Rb2Na3Br5 (C2/m), (010) surface, 6.7 Å film / PET-OMat-S (machine-learned potential) / specific surface energy 0.2 J m⁻²
AgInSe₂ (R3̄m), (112̄0) surface plane, 3.9 Å film / r2SCAN meta-GGA / specific surface energy 0.2 J m⁻²
Ba₂TaO₄ (I4/mmm), (001) surface plane, 19.9 Å film / HISS (remark: doubtful: it includes the strain energy of another functional's geometry) / specific surface energy 0.3 J m⁻²
MgSi₂O₅ (Cmcm), (001) surface plane, 19.2 Å film / DFT (PBEsol) / specific surface energy 1.0 J m⁻²